Within rev-vdW-DF2, rhombohedral CaS2C2O6F6 (R-3, no. 148) is found to have an effective mass of electrons of 0.90 m_e.